DFT results

Within r2SCAN, hcp Zn in P63/mmc, hexagonal is found to have an average DOS within approximately ±0.2 eV of the Fermi level of 0.170 states/eV per atom and a mean Fermi velocity ⟨vF⟩ of 15.24 10⁵ m/s.
A (010) slab of NbWGe2Si2 in Cm, monoclinic (4.9 Å film) was studied in rev-vdW-DF2, where its average DOS within approximately ±0.2 eV of the Fermi level equals 0.539 states/eV per atom.
Within PBEsol, a (001) film of Ta (about 10 Å thick) is found to have an average DOS within approximately ±0.2 eV of the Fermi level of 0.862 states/eV per atom.
A (110) surface slab of Fe (about 14 Å thick) was studied in PBE, where its average DOS within approximately ±0.2 eV of the Fermi level equals 1.045 states/eV per atom, its degree of spin polarisation around EF equals 23.45 % and its largest atomic spin magnetic moment equals 2.486 μB.
A (010) slab of PtNiSi2 in Pmc21, orthorhombic (17.3 Å film) was studied in PBEsol, where its average DOS within approximately ±0.2 eV of the Fermi level equals 0.427 states/eV per atom.
A (001) slab of rock-salt ZrC in Fm-3m, cubic (14.0 Å film) was studied in WC, where its average DOS within approximately ±0.2 eV of the Fermi level equals 0.166 states/eV per atom.
Within PBE, the (100) surface of ZrTiSi2 in Pmn21 (7.4 Å film) is found to have an average DOS within approximately ±0.2 eV of the Fermi level of 0.598 states/eV per atom.
Within PBEsol, the (001) surface of B20 MnSi in P213 (4.5 Å film) is found to have an average DOS within approximately ±0.2 eV of the Fermi level of 0.643 states/eV per atom, a degree of spin polarisation around EF of -25.86 % and a largest atomic spin magnetic moment of 2.740 μB.